GaCa3O in No. 221 was studied in PBEsol, where its electronic density of states near the Fermi level (within about 0.4 eV) equals 0.579 states/eV per atom. Within r2SCAN, an Al atom occupying a Si lattice site in RhLa2Si3 in No. 191 (1 out of 12) is found to have a substitutional energy of 0.78 eV. Within HSE06, a neutral vacancy on the Ag sublattice (site 1 of 3) in ordered BaAg2Ga1.5Al0.5 in No. 21 (periodic cell with 30 atoms) is found to have an electronic density of states near the Fermi level (within about 0.4 eV) of 0.500 states/eV per atom. Within DD-r2SCANH, a Te atom occupying a Br lattice site in SnCs2Br2Cl4 in No. 139 (1 out of 8) (remark: doubtful) is found to have a calculated maximum gap around the Fermi energy of 3.027 eV. Within r2SCAN, Cu2NiRu (11-20) in No. 160 (7.7 Å slab) (remark: doubtful: the cells may be in different spin or electronic states, so their differences needn't come from the stated change) is found to have an electronic density of states near the Fermi level (within about 0.2 eV) of 1.062 states/eV per atom. Within MS-PBEl, a neutral vacancy on the N sublattice (next to 3 Hf and 3 Nb) in VNb2HfN4 in No. 156 (periodic cell with 32 atoms) is found to have an electronic density of states near the Fermi level (within about 0.4 eV) of 0.378 states/eV per atom. Within r2SCAN+SOC, IrMoZrHf (110) in No. 216 (4.6 Å slab) is found to have an electron work function of 4.16 eV. Within SevenNet-l3i5+D3(BJ) (machine-learned potential), SnCsS3 (110) in No. 2 (7.2 Å slab) is found to have a surface energy per unit area of 0.24 J m-2. Sn substituting for Hg in Cu2HgSiS4 in Pmn21 (1 in 4) was studied in MACE-MPA-0 (machine-learned potential), where its substitutional energy equals -0.03 eV. A (0001)-oriented film of Al3Ti4 (ca. 11 Å thick, outermost aluminum exchanged for gallium) was studied in r2SCAN (remark: doubtful), where its magnetic moment equals 0.32 μB per atom. Within rVV10, the (001) surface of CrAl12 in Im-3 (3.7 Å film) is found to have an electron work function of 4.12 eV. VW4Si3 in I4/mcm was studied in MACE-MPA-0 (machine-learned potential), where its bulk modulus B equals 293 GPa.